Calculated properties

BaCaAg2Te2F2 (No. 99), at 1 GPa by r²SCAN => change in volume -1.875 %
Ti2N2S (P-3m1) by PET-OMAD-S (machine-learned potential) => energy of formation -1.5 eV/atom
CrTaF6 (No. 225) by GGA-PBEsol => volume 17 Å³/atom
TaNbWSi6 (No. 42) by HSE06 (remark: doubtful: it includes the strain energy of another functional's geometry) => energy of formation -0.4 eV/atom